formula  system  functional  remark  core-level Si 2p binding-energy shift (relative to the same atom without the defect) [eV]
monoclinic HfO2(001) on amorphous SiO2  Si atom (bonded to 3 O at 1.58 to 1.65 Å and 1 Si at 2.30 Å; 1.6 Å from the defect's centre; 2.1 Å into the amorphous SiO2 from the interface) at an O vacancy (charge 0; 3.5 Å into the amorphous SiO2 from the interface) in a stack  HSE06 ΔSCF  atoms' shifts narrowly missed their lab check; one small model of the interface; the frozen core made Si's shifts 12% too large in test molecules  -0.58